{"compound": "monoclinic Sc2GeTe4", "space_group": "C2/m", "method": "r2SCAN", "electronic band gap at 300 K from the r2SCAN+rVV10 functional [eV]": 0.44}